Simulation summary

[DFT (r2SCAN)] O vacancy plus 2 H near the a-SiO2/a-InGaZnO4 heterointerface, model 2, 1.3 Å into the amorphous InGaZnO4 from interface 2 (remark: one site in one model; a lower structure may be missing; not checked against measurements): binding energy (positive if bound) relative to 2 separate atoms of interstitial H 5.0 Å into the amorphous InGaZnO4, Fermi level at the CBM of amorphous InGaZnO4 = 0.10 eV